{"compound": "beta-Si3N4", "space_group": "P63/m", "system": "As on Si's site, charge -1, As relaxed off the site, like an interstitial beside a vacancy, no free-carrier scattering, 1e20 defects/cm³, averaged over directions", "method": "r2SCAN + T-matrix and Boltzmann transport", "remark": "this method missed its lab check on dopants that give free carriers; the defect's scattering is probably a little low; may not be converged in the phonon mesh; this method makes the pure crystal's conductivity far too high", "added thermal resistivity at 300 K [m K/kW]": 7.3}